| crystal | space group | system | theory | result |
|---|---|---|---|---|
| Ru-Rh-Pt-Al compound RuRhPtAl3 | Amm2 | +3% biaxial strain in the (001) plane | DFT (r2SCAN) | longest distance from Rh to its first shell of neighbours 3.177 Å; strain normal to the (001) plane -2.386 % |
| SrAlO3 (strontium aluminum oxide) | Pm-3m | - | WC | volume 10.9 Å³/atom |